amorphous InGaZnO₄ generated with a cooling rate of 270 K/ps, O atom (bonded to 3 In; 3.74 Å from the defect) at an O vacancy holding one H (charge -1; as H on metal; the missing O was bonded to 2 In and 1 Ga; nearest metals Zn at 1.5 Å, In at 1.9 Å, Zn at 2.1 Å, Zn at 2.6 Å and Ga at 3.0 Å) | HSE06 on r²SCAN geometries (remark: such values missed their lab check; a learned potential made the glass; metals trap two of the electrons, and in HSE06 such forms are almost never as stable as charge +1; includes a lasting rearrangement of the glass) | ¹⁷O quadrupole coupling constant (C_Q) 5.20 MHz
aqueous cleavage of the Si-O bond of Si((CH2)3NH2)(OH)2-OSiH3 (a cluster model of a low-k film or a silane's monolayer) by HF, 3 further explicit waters, etchant at 1 mol/L, associative path | ωB97M-V/SMD//B3LYP-D4 (remark: this method missed its lab check) | ΔG(separated reactants → reactant complex) at 25 °C -26.0 kJ mol⁻¹ | Gibbs free energy change at 25 °C from the separated reactants to transition state 1 (Si-F bond-forming step) 14.3 kJ mol⁻¹ | ΔG(INT) vs. separated reactants (adduct, 25 °C) 8.1 kJ mol⁻¹ | free energy of the second transition state (Si–O bond breaking) relative to the isolated reactants at 25 °C 27.8 kJ mol⁻¹ | Gibbs free energy of the product complex relative to the separated reactants at 25 °C 0.9 kJ mol⁻¹